First-principles data

When Ge-site As (AsGe) (next to 1 Ga and 2 Ge) in Ca₃Ga₂Ge₄ (space group C2/m) (1 in every 12 substituted) is calculated with DFT (PBEsol), the substitution energy E_sub is -0.12 eV. We ran r2SCAN+rVV10 on Ta₂W₂Se₅Te₃ (space group P1) and found that its DOS near E_F (about ±0.4 eV) is 0.434 states/eV per atom.